Simulation summary

r2SCAN meta-GGA gives W3CrO12 in Cm (20 GPa) a mean atomic volume of 12.4 Å^3/atom.
DFT (PBEsol) gives AgMnTiS4 in Imma (-3% (001) biaxial strain) a density of states N(E) averaged over approximately E_F ± 0.4 eV of 0.473 states/eV per atom, a maximum local spin moment of 3.011 μB, an elastic strain energy of 7.894 meV atom⁻¹ and a direction-averaged in-plane stress σ_ip (positive for tension) of -2.358 GPa.
DFT (PBEsol) predicts that Ga4AlBAs6 in P3m1 (+1% (11-20) biaxial strain) has a mean atomic volume of 21.8 Å^3/atom.
TPSS predicts that FeCo2PtN in P4/mmm (-1% (001) biaxial strain) has a density of states N(E) averaged over approximately E_F ± 0.2 eV of 0.613 states/eV per atom, a spin polarization ratio near the Fermi energy of -62.29 % and a maximum local spin moment of 2.592 μB.